| Formula | Space group | System | Method | Result |
|---|---|---|---|---|
| θ-Al2O3 | C2/m | N on O's site, charge +2, spin 1/2, on the O site with 3 Al at a mean 1.83 Å, about C1 symmetry, nucleus: Al with 4 O at 1.72 to 1.85 Å, 2.7 Å from the atom with the most spin | hybrid DFT (HSE06) | quadrupole coupling constant CQ(²⁷Al) 13.6 MHz; EFG asymmetry (Vxx − Vyy)/Vzz 0.31; Voronoi spin population of the atom 0.001 electrons; integrated p spin density inside the atomic PAW sphere -0.001 electrons; atomic d spin population ρd (PAW sphere) 0.001 electrons |
| AlN | - | aluminum–nitrogen divacancy (v_Al–v_N), charge -1, spin 1/2, about Cs symmetry, nucleus: Al with 3 N at 1.84 to 1.85 Å, with the most spin, mean of 2 alike | hybrid DFT (HSE06) | quadrupole coupling constant CQ(²⁷Al) 20.3 MHz; EFG asymmetry (Vxx − Vyy)/Vzz 0.12; Voronoi spin population of the atom 0.255 electrons; s contribution to the site's PAW-sphere spin magnetisation 0.013 electrons; integrated p spin density inside the atomic PAW sphere 0.037 electrons; atomic d spin population ρd (PAW sphere) 0.008 electrons |